Relaxed structures from a DFT study of RuAl (Pm-3m); in tension along [210]

They can include metastable forms, forms that only their symmetry keeps from distorting, and reference structures, such as a clean host or a free molecule. Many lattices were held, and may come from another functional.

The crystal (RuAl), relaxed in r2SCAN with its tensile strain held at 1% and its other strains free:
{"group": "P2/m", "cell": {"a": 2.979, "b": 2.97, "c": 3.006, "beta": 90.48}, "sites": [["Al", "1h", 0.5, 0.5, 0.5], ["Ru", "1a", 0, 0, 0]]}

The crystal (RuAl), relaxed in r2SCAN with its tensile strain held at 2.5% and its other strains free:
{"group": "P2/m", "cell": {"a": 2.976, "b": 2.955, "c": 3.045, "beta": 91.16}, "sites": [["Al", "1h", 0.5, 0.5, 0.5], ["Ru", "1a", 0, 0, 0]]}

The crystal (RuAl), relaxed in r2SCAN with its tensile strain held at 5% and its other strains free:
{"group": "P2/m", "cell": {"a": 2.971, "b": 2.933, "c": 3.111, "beta": 92.25}, "sites": [["Al", "1h", 0.5, 0.5, 0.5], ["Ru", "1a", 0, 0, 0]]}

The crystal (RuAl), relaxed in r2SCAN with its tensile strain held at 7.5% and its other strains free:
{"group": "P2/m", "cell": {"a": 2.966, "b": 2.913, "c": 3.177, "beta": 93.31}, "sites": [["Al", "1h", 0.5, 0.5, 0.5], ["Ru", "1a", 0, 0, 0]]}

The crystal (RuAl), relaxed in r2SCAN with its tensile strain held at 10% and its other strains free:
{"group": "P2/m", "cell": {"a": 2.96, "b": 2.897, "c": 3.244, "beta": 94.34}, "sites": [["Al", "1h", 0.5, 0.5, 0.5], ["Ru", "1a", 0, 0, 0]]}

The crystal (RuAl), relaxed in r2SCAN with its tensile strain held at 12.5% and its other strains free:
{"group": "P2/m", "cell": {"a": 2.953, "b": 2.883, "c": 3.312, "beta": 95.35}, "sites": [["Al", "1h", 0.5, 0.5, 0.5], ["Ru", "1a", 0, 0, 0]]}

The crystal (RuAl), relaxed in r2SCAN with its tensile strain held at 15% and its other strains free:
{"group": "P2/m", "cell": {"a": 2.946, "b": 2.87, "c": 3.381, "beta": 96.29}, "sites": [["Al", "1h", 0.5, 0.5, 0.5], ["Ru", "1a", 0, 0, 0]]}

The crystal (RuAl), relaxed in r2SCAN with its tensile strain held at 17.5% and its other strains free:
{"group": "P2/m", "cell": {"a": 2.937, "b": 2.856, "c": 3.452, "beta": 97.16}, "sites": [["Al", "1h", 0.5, 0.5, 0.5], ["Ru", "1a", 0, 0, 0]]}

The crystal (RuAl), relaxed in r2SCAN with its tensile strain held at 22.5% and its other strains free:
{"group": "P2/m", "cell": {"a": 2.813, "b": 2.75, "c": 3.706, "beta": 95.27}, "sites": [["Al", "1h", 0.5, 0.5, 0.5], ["Ru", "1a", 0, 0, 0]]}

The crystal (RuAl), relaxed in r2SCAN with its tensile strain held at 21.25% and its other strains free:
{"group": "P2/m", "cell": {"a": 2.849, "b": 2.782, "c": 3.635, "beta": 96.02}, "sites": [["Al", "1h", 0.5, 0.5, 0.5], ["Ru", "1a", 0, 0, 0]]}

The crystal (RuAl), relaxed in r2SCAN with its tensile strain held at 20.62% and its other strains free:
{"group": "P2/m", "cell": {"a": 2.906, "b": 2.827, "c": 3.559, "beta": 97.69}, "sites": [["Al", "1h", 0.5, 0.5, 0.5], ["Ru", "1a", 0, 0, 0]]}

The crystal (RuAl), relaxed in r2SCAN with its tensile strain held at 19.06% and its other strains free:
{"group": "P2/m", "cell": {"a": 2.927, "b": 2.845, "c": 3.499, "beta": 97.62}, "sites": [["Al", "1h", 0.5, 0.5, 0.5], ["Ru", "1a", 0, 0, 0]]}

The crystal (RuAl), relaxed in r2SCAN with its tensile strain held at 20% and its other strains free:
{"group": "P2/m", "cell": {"a": 2.919, "b": 2.839, "c": 3.53, "beta": 97.83}, "sites": [["Al", "1h", 0.5, 0.5, 0.5], ["Ru", "1a", 0, 0, 0]]}

The crystal (RuAl), relaxed in r2SCAN with its tensile strain held at 19.65% and its other strains free:
{"group": "P2/m", "cell": {"a": 2.923, "b": 2.842, "c": 3.518, "beta": 97.77}, "sites": [["Al", "1h", 0.5, 0.5, 0.5], ["Ru", "1a", 0, 0, 0]]}

The crystal (RuAl), relaxed in PBEsol with its tensile strain held at 1% and its other strains free:
{"group": "P2/m", "cell": {"a": 2.975, "b": 2.966, "c": 3.003, "beta": 90.46}, "sites": [["Al", "1h", 0.5, 0.5, 0.5], ["Ru", "1a", 0, 0, 0]]}

The crystal (RuAl), relaxed in PBEsol with its tensile strain held at 2.5% and its other strains free:
{"group": "P2/m", "cell": {"a": 2.972, "b": 2.95, "c": 3.042, "beta": 91.11}, "sites": [["Al", "1h", 0.5, 0.5, 0.5], ["Ru", "1a", 0, 0, 0]]}

The crystal (RuAl), relaxed in PBEsol with its tensile strain held at 5% and its other strains free:
{"group": "P2/m", "cell": {"a": 2.965, "b": 2.926, "c": 3.109, "beta": 92.16}, "sites": [["Al", "1h", 0.5, 0.5, 0.5], ["Ru", "1a", 0, 0, 0]]}

The crystal (RuAl), relaxed in PBEsol with its tensile strain held at 7.5% and its other strains free:
{"group": "P2/m", "cell": {"a": 2.959, "b": 2.906, "c": 3.177, "beta": 93.17}, "sites": [["Al", "1h", 0.5, 0.5, 0.5], ["Ru", "1a", 0, 0, 0]]}

The crystal (RuAl), relaxed in PBEsol with its tensile strain held at 10% and its other strains free:
{"group": "P2/m", "cell": {"a": 2.952, "b": 2.888, "c": 3.246, "beta": 94.14}, "sites": [["Al", "1h", 0.5, 0.5, 0.5], ["Ru", "1a", 0, 0, 0]]}

The crystal (RuAl), relaxed in PBEsol with its tensile strain held at 12.5% and its other strains free:
{"group": "P2/m", "cell": {"a": 2.942, "b": 2.872, "c": 3.315, "beta": 95.08}, "sites": [["Al", "1h", 0.5, 0.5, 0.5], ["Ru", "1a", 0, 0, 0]]}

The crystal (RuAl), relaxed in PBEsol with its tensile strain held at 15% and its other strains free:
{"group": "P2/m", "cell": {"a": 2.932, "b": 2.856, "c": 3.387, "beta": 95.94}, "sites": [["Al", "1h", 0.5, 0.5, 0.5], ["Ru", "1a", 0, 0, 0]]}

The crystal (RuAl), relaxed in PBEsol with its tensile strain held at 20% and its other strains free:
{"group": "P2/m", "cell": {"a": 2.834, "b": 2.776, "c": 3.611, "beta": 95.06}, "sites": [["Al", "1h", 0.5, 0.5, 0.5], ["Ru", "1a", 0, 0, 0]]}

The crystal (RuAl), relaxed in PBEsol with its tensile strain held at 18.75% and its other strains free:
{"group": "P2/m", "cell": {"a": 2.894, "b": 2.821, "c": 3.517, "beta": 96.55}, "sites": [["Al", "1h", 0.5, 0.5, 0.5], ["Ru", "1a", 0, 0, 0]]}

The crystal (RuAl), relaxed in PBEsol with its tensile strain held at 18.44% and its other strains free:
{"group": "P2/m", "cell": {"a": 2.909, "b": 2.831, "c": 3.494, "beta": 96.88}, "sites": [["Al", "1h", 0.5, 0.5, 0.5], ["Ru", "1a", 0, 0, 0]]}

The crystal (RuAl), relaxed in PBEsol with its tensile strain held at 18.12% and its other strains free:
{"group": "P2/m", "cell": {"a": 2.91, "b": 2.834, "c": 3.485, "beta": 96.77}, "sites": [["Al", "1h", 0.5, 0.5, 0.5], ["Ru", "1a", 0, 0, 0]]}

The crystal (RuAl), relaxed in PBEsol with its tensile strain held at 17.5% and its other strains free:
{"group": "P2/m", "cell": {"a": 2.916, "b": 2.839, "c": 3.463, "beta": 96.67}, "sites": [["Al", "1h", 0.5, 0.5, 0.5], ["Ru", "1a", 0, 0, 0]]}

The crystal (RuAl), relaxed in RPBE with its tensile strain held at 1% and its other strains free:
{"group": "P2/m", "cell": {"a": 3.019, "b": 3.009, "c": 3.046, "beta": 90.47}, "sites": [["Al", "1h", 0.5, 0.5, 0.5], ["Ru", "1a", 0, 0, 0]]}

The crystal (RuAl), relaxed in RPBE with its tensile strain held at 2.5% and its other strains free:
{"group": "P2/m", "cell": {"a": 3.015, "b": 2.994, "c": 3.086, "beta": 91.14}, "sites": [["Al", "1h", 0.5, 0.5, 0.5], ["Ru", "1a", 0, 0, 0]]}

The crystal (RuAl), relaxed in RPBE with its tensile strain held at 5% and its other strains free:
{"group": "P2/m", "cell": {"a": 3.01, "b": 2.97, "c": 3.153, "beta": 92.2}, "sites": [["Al", "1h", 0.5, 0.5, 0.5], ["Ru", "1a", 0, 0, 0]]}

The crystal (RuAl), relaxed in RPBE with its tensile strain held at 7.5% and its other strains free:
{"group": "P2/m", "cell": {"a": 3.004, "b": 2.95, "c": 3.221, "beta": 93.23}, "sites": [["Al", "1h", 0.5, 0.5, 0.5], ["Ru", "1a", 0, 0, 0]]}

The crystal (RuAl), relaxed in RPBE with its tensile strain held at 10% and its other strains free:
{"group": "P2/m", "cell": {"a": 2.997, "b": 2.933, "c": 3.29, "beta": 94.24}, "sites": [["Al", "1h", 0.5, 0.5, 0.5], ["Ru", "1a", 0, 0, 0]]}

The crystal (RuAl), relaxed in RPBE with its tensile strain held at 12.5% and its other strains free:
{"group": "P2/m", "cell": {"a": 2.99, "b": 2.917, "c": 3.359, "beta": 95.22}, "sites": [["Al", "1h", 0.5, 0.5, 0.5], ["Ru", "1a", 0, 0, 0]]}

The crystal (RuAl), relaxed in RPBE with its tensile strain held at 15% and its other strains free:
{"group": "P2/m", "cell": {"a": 2.981, "b": 2.903, "c": 3.431, "beta": 96.13}, "sites": [["Al", "1h", 0.5, 0.5, 0.5], ["Ru", "1a", 0, 0, 0]]}

The crystal (RuAl), relaxed in RPBE with its tensile strain held at 17.5% and its other strains free:
{"group": "P2/m", "cell": {"a": 2.969, "b": 2.888, "c": 3.504, "beta": 96.96}, "sites": [["Al", "1h", 0.5, 0.5, 0.5], ["Ru", "1a", 0, 0, 0]]}

The crystal (RuAl), relaxed in RPBE with its tensile strain held at 20% and its other strains free:
{"group": "P2/m", "cell": {"a": 2.9, "b": 2.833, "c": 3.638, "beta": 95.91}, "sites": [["Al", "1h", 0.5, 0.5, 0.5], ["Ru", "1a", 0, 0, 0]]}

The crystal (RuAl), relaxed in RPBE with its tensile strain held at 19.38% and its other strains free:
{"group": "P2/m", "cell": {"a": 2.94, "b": 2.864, "c": 3.579, "beta": 96.98}, "sites": [["Al", "1h", 0.5, 0.5, 0.5], ["Ru", "1a", 0, 0, 0]]}

The crystal (RuAl), relaxed in RPBE with its tensile strain held at 19.06% and its other strains free:
{"group": "P2/m", "cell": {"a": 2.957, "b": 2.875, "c": 3.555, "beta": 97.34}, "sites": [["Al", "1h", 0.5, 0.5, 0.5], ["Ru", "1a", 0, 0, 0]]}

The crystal (RuAl), relaxed in RPBE with its tensile strain held at 18.75% and its other strains free:
{"group": "P2/m", "cell": {"a": 2.956, "b": 2.876, "c": 3.548, "beta": 97.17}, "sites": [["Al", "1h", 0.5, 0.5, 0.5], ["Ru", "1a", 0, 0, 0]]}

The crystal (RuAl), relaxed in RPBE with its tensile strain held at 18.14% and its other strains free:
{"group": "P2/m", "cell": {"a": 2.962, "b": 2.882, "c": 3.526, "beta": 97.08}, "sites": [["Al", "1h", 0.5, 0.5, 0.5], ["Ru", "1a", 0, 0, 0]]}
